According to r2SCAN, rhombohedral indium sulfide (space group R3̄c) (-1% uniaxial strain along [11-20]) has an effective mass of electrons of 0.10 mₑ.

At the LAK level, trigonal GePb₈C₃ (space group P3m1) (-0.5% biaxial strain in the (0001) plane) shows a mean density of states in a window of roughly ±0.4 eV centred on EF of 0.401 states/eV per atom.

According to HSE06, LiSr2AgP2 (space group P-6m2) has a computed band gap Eg of 1.28 eV.

At the PET-OMat-S (machine-learned potential) level, ZrTa2Mo2C5 (space group C2/m) shows a K0 of 272 GPa.

According to HSE06, tetragonal BaZnBiSb (space group I4/mmm) has a cell volume per atom of 31.3 Å³ per atom.

At the HSE06+D3(BJ) level, TaPt4S7Se3 (space group P3m1) shows a computed band gap Eg of 0.00 eV.

According to rVV10, orthorhombic carbon dioxide (space group Pnma) (at 1 GPa) has a lowest optical phonon frequency at Γ (imaginary shown as negative) of 52.64 cm-1.

At the r2SCAN level, monoclinic K₂TeBr₄I₂ (space group C2/m) (-3% biaxial strain in the (010) plane, other dimensions held) shows an effective mass of electrons of 0.51 mₑ.

According to r2SCAN+SOC, tetragonal AuCu₂Al₃ (space group P4/mmm) has a mean density of states in a window of roughly ±0.2 eV centred on EF of 0.229 states/eV per atom.

At the GW (G₀W₀@PBEsol) level, monoclinic GaSeBr₇ (space group Pc) (-1% uniaxial strain along [100]) shows a computed min. direct gap of 3.802 eV.

According to LDA, monoclinic Hf₂TaTe₆ (space group C2/m) (remark: doubtful: it includes the strain energy of another functional's geometry) has an E_form of -0.60 eV atom⁻¹.

According to r2SCAN, MgZrPd2 (space group Cmmm) has an E_form of -0.67 eV atom⁻¹.